{"formula": "body-centered cubic Pd", "xc": "PW91", "density of electronic states g(E) within roughly 0.2 eV on either side of the Fermi level [states/eV per atom]": 1.355, "Fermi-surface average of v_F [10⁵ m/s]": 4.455, "E − E_fcc [meV/atom]": 43.61}
{"formula": "Ag₂BiPO₆", "sg": "#146", "case": "+2.4% strain applied along the [0001] axis", "xc": "SevenNet-l3i5 (machine-learned potential)", "atomic volume [Å³ per atom]": 14}
{"formula": "ordered Mo₀.₅W₀.₅S₂", "case": "isolated sheet, +4.5% in-plane uniaxial strain perpendicular to the shortest lattice vector, other dimensions fixed", "xc": "GGA-PBE", "conduction-band effective mass [m_0]": 0.35}
{"formula": "CoCuAl₃", "sg": "#156", "xc": "EAM (force field)", "atomic volume [Å³ per atom]": 16}
{"formula": "ordered Mg₀.₂₅Cd₀.₇₅Se", "sg": "#38", "xc": "GGA-PBE", "remark": "without LO-TO splitting", "highest-frequency Γ mode without LO–TO splitting [cm^-1]": 264}
{"formula": "CaCd₂ZnO₄", "sg": "#6", "case": "ordered, space group Pm, 62% unlike pairs", "xc": "GGA-PBEsol", "calculated E_gap [eV]": 0.6}
{"formula": "zinc-blende SiGe", "sg": "F-43m", "xc": "AM05", "atomic volume [Å³ per atom]": 21}
{"formula": "InRu", "sg": "#221", "xc": "GGA-PBEsol", "atomic volume [Å³ per atom]": 16}
{"formula": "NbW₂MoSe₈", "sg": "#44", "case": "under biaxial strain of +2.25% in the (010) plane, other dimensions fixed", "xc": "GFN1-xTB (tight binding)", "density of electronic states g(E) within roughly 0.4 eV on either side of the Fermi level [states/eV per atom]": 0.322, "strain energy [meV/atom]": 10.04, "mean in-plane stress (negative in compression) [GPa]": 3.562}
{"formula": "ordered Cs₀.₅Na₁.₅Se₃", "sg": "#8", "xc": "GGA-PBEsol", "E_f [eV atom⁻¹]": -0.7}
{"formula": "ordered Mg₀.₂₅Zn₀.₇₅O", "sg": "#156", "case": "under biaxial strain of -1.5% in the (10-10) plane, other dimensions fixed", "xc": "SevenNet-0+D3(BJ) (machine-learned potential)", "strain energy [meV/atom]": 5.096, "mean in-plane stress (negative in compression) [GPa]": -4.633}
{"formula": "ordered Sn₀.₂₅Si₀.₇₅C", "sg": "#38", "case": "+0.8% strain applied along the [100] axis", "xc": "GGA-PBEsol", "lattice constant a [Å]": 3.225, "b-axis length [Å]": 6.419, "lattice constant c [Å]": 9.045, "D_calc [g cm⁻³]": 4.452, "⟨d_NN⟩ [Å]": 1.917, "distance from tin to the closest atom in its first coordination shell [Å]": 2.076}